{"compound": "ZnMgSeTe", "space_group": "#24", "system": "under an applied pressure of 8 GPa", "method": "DFT-r2SCAN", "calculated Eg^dir [eV]": 2.199}